{"formula": "Ba3Mn2S6", "sg": "I4/mmm", "case": "spins ferromagnetic", "xc": "GGA-PBEsol", "mean atomic volume [Å3/atom]": 24}
{"formula": "Sc4Co2NiZn", "sg": "R-3m, rhombohedral", "xc": "PBEsol+DMFT", "computed VBM–CBM gap [eV]": 0.0}
{"formula": "MnPt4Pd3", "sg": "I4/mmm, tetragonal", "xc": "revTPSS", "formation energy per atom [eV/atom]": -0.2}
{"formula": "La2RhIn8", "sg": "P4/mmm, tetragonal", "case": "+0.75% shear deformation between [001] and [110]", "xc": "r²SCAN", "electronic density of states near the Fermi level (within about 0.4 eV) [states/eV per atom]": 0.395, "strain energy E_s [meV per atom]": 0.168, "shearing stress (τ) [GPa]": 0.266}
{"formula": "RhAl3", "sg": "P6_3/mmc, hexagonal", "xc": "HSE", "electronic density of states near the Fermi level (within about 0.2 eV) [states/eV per atom]": 0.143}
{"formula": "Hf2TiSiC4", "sg": "P3m1, trigonal", "case": "P3m1 site ordering, fraction of unlike pairs = 30%", "xc": "DFT-LDA", "remark": "doubtful", "reciprocal of the direction-averaged inverse hole effective mass [m_e]": 2.034}
{"formula": "Ti3VCrN5", "sg": "R3m, rhombohedral", "case": "(0001)-plane biaxial strain: +2%, cell clamped out of plane", "xc": "HSE", "computed VBM–CBM gap [eV]": 0.0}
{"formula": "Cs2CrClBr5", "sg": "I4mm", "case": "+2.4% biaxial strain in the (001) plane", "xc": "PET-OMat-S (machine-learned potential)", "strain energy E_s [meV per atom]": 0.765, "mean in-plane normal stress in the tension-positive convention [GPa]": 0.135}
{"formula": "Ti2P", "sg": "Pnma", "case": "on the lattice of V2P", "xc": "GGA-PBEsol", "computed VBM–CBM gap [eV]": 0.0}
{"formula": "PtLi", "sg": "Pmmn", "case": "on the lattice of PtPd", "xc": "GGA-PBEsol", "avg. NN distance r_NN [Å]": 2.667, "mean Li-site bond distance (CN = 12) [Å]": 2.767}
{"formula": "Co4Pd3Ni", "sg": "Immm", "xc": "r²SCAN", "mean atomic volume [Å3/atom]": 13}
{"formula": "Ge2Si3", "sg": "Imma, orthorhombic", "case": "-2% biaxial strain parallel to (010)", "xc": "LAK", "computed E_g (direct) [eV]": 0.614}